compound; symmetry; case; method; remark; electron effective mass m* [m0]
ordered Sn1.5Ge0.5SiN4; Pm; under biaxial strain of +2.4% in the (001) plane; DFT (PBEsol); -; 0.22
WMoSe2Te2; P-6m2; +2.4% biaxial strain in the (0001) plane; PW91; doubtful: the gap is so narrow that the bands may be inverted; 0.64
Mo2SSe3; -; sheet, -1.6% biaxial strain in its plane; DFT-LDA; doubtful; 0.79
TiSi6C7; R3m; -0.75% strain applied along the [0001] axis; GFN1-xTB (tight binding); -; 1.63